Calculated properties

When P6/mmm YB2(10-11) on Im-3m Na(110) is calculated with r²SCAN+rVV10, the work of separation W_sep is 1.01 J m-2, the shortest nearest-neighbour distance across the interface is 2.70 Å and the work function of YB2 minus that of Na is 0.51 eV.
We ran r²SCAN+rVV10 on Nb3Sn(110) (Pm-3n) deposited on Ti2AlN(0001) (P63/mmc) and found that its work of separation W_sep is 4.13 J m-2, its shortest nearest-neighbour distance across the interface is 2.39 Å and its work function of Nb3Sn minus that of Ti2AlN is -1.17 eV.